According to DD-r2SCANH, ordered Mg0.75Zn0.25Se (space group #38) has a calculated band gap of 4.03 eV. According to TASK, Rb2CuAuC4 (space group #47) (at a pressure of 1.5 GPa) has a calculated band gap of 2.39 eV. According to GLLB-SC, Br2ICl (space group C2/m) (+1.5% biaxial strain in the (001) plane) has a calculated band gap of 2.39 eV. In the lab, NbIr (phase not stated) shows a band gap of 0 eV (a metal, no gap). According to HSE12s, NbIr (space group P4/mmm) has a calculated band gap of 0.00 eV. According to HSE12s, Nb4RuAlC2 (space group #187) has a calculated band gap of 0.00 eV. According to r2SCAN+SOC, MoV2 (space group #141) has a calculated band gap of 0.00 eV. At the B3PW91 level, NaLiBe2P2 (space group P-3m1) shows a calculated band gap of 2.72 eV. As measured, BeTe (F-43m) has a band gap of 2.8 eV. According to HSE06+D3(BJ), BeTe (beryllium telluride) (space group #164) has a calculated band gap of 2.58 eV. According to ωB97X, HgWO4 (mercury(II) tungstate) (space group #88) has a calculated band gap of 8.56 eV. According to HSE06, Ti3CuRh2 (space group P4/mmm) has a calculated band gap of 0.00 eV. At the HSE06 level, AlBP2 (space group #160) (at a pressure of 4 GPa) shows a calculated band gap of 1.19 eV. According to LDA, Sc2CuAgSe4 (space group #8) (at a pressure of 6 GPa) has a calculated band gap of 0.38 eV. At the HSE06 level, NaBiHf2O6 (space group #44) (uniaxially strained by +1% along [001]) shows a calculated band gap of 4.34 eV. According to r2SCAN+rVV10, BeInAlSe4 (space group #82) has a calculated band gap of 2.10 eV. At the HSEsol level, Ti2N (dititanium nitride) (space group #164) shows a calculated band gap of 0.00 eV. Measurements on unstrained TaSe2 (2H, P63/mmc) find a band gap of 0 eV (a metal, no gap). According to HSE06+D3(BJ), 1T-tantalum diselenide (uniaxially strained by -1% along [1-100]) has a calculated band gap of 0.00 eV. At the HISS level, ZrTaAl4 (space group #216) shows a calculated band gap of 0.00 eV. At the LDA level, AuAlS2 (space group #166) shows a calculated band gap of 1.33 eV. According to PBEsol+DMFT, Mn3AgN (space group #115) has a calculated band gap of 0.00 eV. At the HSE06 level, CdZn5S4Te2 (space group #8) shows a calculated band gap of 1.79 eV. According to TM, ordered Ta0.5Nb0.5Pd2 (space group #47) has a calculated band gap of 0.00 eV. Experiment gives NbRh (L1_0, P4/mmm) a band gap of 0 eV (a metal, no gap). According to optB88-vdW, NbRh (space group #10) has a calculated band gap of 0.00 eV. At the HSE06 level, Rb2SrCd2S4 (space group #12) shows a calculated band gap of 2.77 eV. At the HSE06 level, CSi7 (space group #6) shows a calculated band gap of 0.00 eV.